| Crystal | Symmetry | Case | Functional | Result |
|---|---|---|---|---|
| orthorhombic TaB(100) slab | No. 63 | 9.8 Å slab | r2SCAN | average distance from each atom to its closest neighbor 2.089 Å; film thickness measured between the outermost atomic centers 8.023 Å; shortest interatomic contact 1.790 Å |
| Rh4Al | I4/m | (110) surface, 16.9 Å film | r2SCAN | average distance from each atom to its closest neighbor 2.591 Å; film thickness measured between the outermost atomic centers 15.61 Å; shortest interatomic contact 2.487 Å |
| tetragonal Ca$_{5}$Mg$_{4}$Al(101) slab | No. 123 | 7.6 Å slab | r2SCAN | average distance from each atom to its closest neighbor 3.297 Å; film thickness measured between the outermost atomic centers 7.331 Å; shortest interatomic contact 3.064 Å |
| orthorhombic Ti$_{2}$NbSn(110) slab | No. 40 | 4.3 Å slab | r2SCAN | average distance from each atom to its closest neighbor 2.712 Å; film thickness measured between the outermost atomic centers 2.834 Å; shortest interatomic contact 2.631 Å |
| orthorhombic Y$_{2}$ZrCo$_{2}$(100) slab | No. 71 | 3.8 Å slab | r2SCAN | average distance from each atom to its closest neighbor 2.521 Å; film thickness measured between the outermost atomic centers 2.792 Å; shortest interatomic contact 2.282 Å |
| SrCoRuGe2 | I-4m2 | (100) surface, 4.1 Å film | r2SCAN | average distance from each atom to its closest neighbor 2.541 Å; film thickness measured between the outermost atomic centers 2.997 Å; shortest interatomic contact 2.411 Å |
| monoclinic NiAuSn$_{3}$(001) slab | No. 14 | 8.4 Å slab | r2SCAN | average distance from each atom to its closest neighbor 2.616 Å; film thickness measured between the outermost atomic centers 7.771 Å; shortest interatomic contact 2.479 Å |
| orthorhombic ordered Zr$_{0.5}$Ti$_{0.5}$Si$_{2}$(100) slab | No. 51 | 10.8 Å slab | r2SCAN | average distance from each atom to its closest neighbor 2.494 Å; film thickness measured between the outermost atomic centers 9.512 Å; shortest interatomic contact 2.348 Å |
| monoclinic ordered Mg$_{0.25}$Cd$_{0.5}$Zn$_{0.25}$O(010) slab | No. 12 | 4.7 Å slab | r2SCAN | average distance from each atom to its closest neighbor 2.058 Å; film thickness measured between the outermost atomic centers 3.240 Å; shortest interatomic contact 1.899 Å |
| tetragonal Ti$_{3}$NbFe$_{2}$(110) slab | No. 123 | 6.2 Å slab | r2SCAN | average distance from each atom to its closest neighbor 2.502 Å; film thickness measured between the outermost atomic centers 4.293 Å; shortest interatomic contact 2.361 Å |
| NiAuSnSb | - | film with its surfaces parallel to the (11$\bar{2}$0) planes, ~10 Å thick, indexed on the ordered crystal's axes, outermost Sn replaced by In | PBEsol | average distance from each atom to its closest neighbor 2.573 Å; thickness t measured between outermost atomic centres 8.231 Å; distance from a substituent to the closest unsubstituted atom of the slab 2.606 Å |
| trigonal MgBe$_{2}$P$_{2}$(10$\bar{1}$1) slab | No. 164 | 14.0 Å slab | HSE06 | average distance from each atom to its closest neighbor 2.258 Å; film thickness measured between the outermost atomic centers 12.08 Å; shortest interatomic contact 2.082 Å |
| monoclinic Ti$_{5}$Nb$_{2}$(001) slab | No. 15 | 10.7 Å slab | r2SCAN | average distance from each atom to its closest neighbor 2.662 Å; shortest interatomic contact 2.562 Å |
| orthorhombic IrAl$_{2}$(001) slab | No. 63 | 17.8 Å slab | r2SCAN | average distance from each atom to its closest neighbor 2.481 Å; film thickness measured between the outermost atomic centers 15.58 Å; shortest interatomic contact 2.386 Å |
| rhombohedral Ti$_{3}$NbC$_{2}$N$_{2}$(11$\bar{2}$0) slab | No. 160 | 6.1 Å slab | r2SCAN | average distance from each atom to its closest neighbor 2.012 Å; film thickness measured between the outermost atomic centers 4.707 Å; shortest interatomic contact 1.949 Å |
| Ta12Cr | R-3m | (10-11) surface, 4.6 Å film | r2SCAN | average distance from each atom to its closest neighbor 2.588 Å; film thickness measured between the outermost atomic centers 3.283 Å; shortest interatomic contact 2.393 Å |
| tetragonal Pb$_{3}$SnSe$_{4}$(100) slab | No. 139 | 6.1 Å slab | r2SCAN | average distance from each atom to its closest neighbor 2.776 Å; film thickness measured between the outermost atomic centers 2.827 Å; shortest interatomic contact 2.701 Å |
| tetragonal Ti$_{3}$FeRh$_{2}$(101) slab | No. 123 | 5.6 Å slab | r2SCAN | average distance from each atom to its closest neighbor 2.422 Å; film thickness measured between the outermost atomic centers 4.716 Å; shortest interatomic contact 2.258 Å |
| MnB | Cmcm | (100) surface, 4.4 Å film | r2SCAN | average distance from each atom to its closest neighbor 1.951 Å; film thickness measured between the outermost atomic centers 3.035 Å; shortest interatomic contact 1.708 Å |
| tetragonal Zr$_{4}$In$_{2}$N(001) slab | No. 141 | 13.8 Å slab | r2SCAN | average distance from each atom to its closest neighbor 2.488 Å; film thickness measured between the outermost atomic centers 11.60 Å; shortest interatomic contact 2.204 Å |
| Pd2InGa | P4/mmm | (110) surface, 10.9 Å film | r2SCAN | average distance from each atom to its closest neighbor 2.632 Å; film thickness measured between the outermost atomic centers 9.161 Å; shortest interatomic contact 2.533 Å |
| TaW6 | - | (10-10) film, about 10 Å thick ({541} on the underlying cubic axes), with Re for the outermost W | PBEsol | average distance from each atom to its closest neighbor 2.638 Å; thickness t measured between outermost atomic centres 9.268 Å; distance from a substituent to the closest unsubstituted atom of the slab 2.481 Å |
| CaPd4Bi2 | P42/mnm | (100) surface, 12.0 Å film | r2SCAN | average distance from each atom to its closest neighbor 2.757 Å; film thickness measured between the outermost atomic centers 12.35 Å; shortest interatomic contact 2.673 Å |
| hexagonal ZrAgAl(11$\bar{2}$0) slab | No. 187 | 9.0 Å slab | r2SCAN | average distance from each atom to its closest neighbor 2.734 Å; film thickness measured between the outermost atomic centers 6.940 Å; shortest interatomic contact 2.536 Å |
| tetragonal Fe$_{4}$Pt$_{5}$Ni(101) slab | No. 123 | 10.6 Å slab | PBEsol | average distance from each atom to its closest neighbor 2.530 Å; film thickness measured between the outermost atomic centers 10.01 Å; shortest interatomic contact 2.380 Å |
| tetragonal CoCu$_{3}$Al$_{4}$(110) slab | No. 123 | 4.1 Å slab | r2SCAN | average distance from each atom to its closest neighbor 2.516 Å; film thickness measured between the outermost atomic centers 2.132 Å; shortest interatomic contact 2.481 Å |
| monoclinic CoNi(001) slab | No. 12 | 15.1 Å slab | PBEsol | average distance from each atom to its closest neighbor 2.416 Å; film thickness measured between the outermost atomic centers 13.40 Å; shortest interatomic contact 2.387 Å |
| Hf2TaSi2 | P4/mbm | (100) surface, 13.6 Å film | r2SCAN | average distance from each atom to its closest neighbor 2.574 Å; film thickness measured between the outermost atomic centers 12.31 Å; shortest interatomic contact 2.424 Å |
| Co2Pt2NiAl | C2/m | (010) surface, 3.7 Å film | r2SCAN | average distance from each atom to its closest neighbor 2.427 Å; film thickness measured between the outermost atomic centers 2.055 Å; shortest interatomic contact 2.395 Å |
| RhPt2B | Pmmn | (100) surface, 5.6 Å film | r2SCAN | average distance from each atom to its closest neighbor 2.011 Å; film thickness measured between the outermost atomic centers 4.223 Å; shortest interatomic contact 1.911 Å |
| orthorhombic Rh$_{6}$NiAl$_{5}$(010) slab | No. 65 | 12.6 Å slab | PBEsol | average distance from each atom to its closest neighbor 2.520 Å; film thickness measured between the outermost atomic centers 10.69 Å; shortest interatomic contact 2.484 Å |
| tetragonal SrCu$_{4}$Sn$_{2}$(101) slab | No. 140 | 8.4 Å slab | r2SCAN | average distance from each atom to its closest neighbor 2.591 Å; film thickness measured between the outermost atomic centers 7.345 Å; shortest interatomic contact 2.389 Å |